At the DFT-r2SCAN level, Zr3Ta2C5 (R-3m) shows a highest mode slope of 3.0 cm-1/GPa, a highest mode Gruneisen parameter of 1.23, a least Gruneisen parameter of modes from 50 cm-1 of 1.23 and a bulk modulus of 272 GPa. According to DFT-r2SCAN, half-Heusler MgPdSb (F-43m) has a highest mode slope of 5.1 cm-1/GPa, a highest mode Gruneisen parameter of 2.07, a least Gruneisen parameter of modes from 50 cm-1 of 2.07 and a bulk modulus of 90 GPa.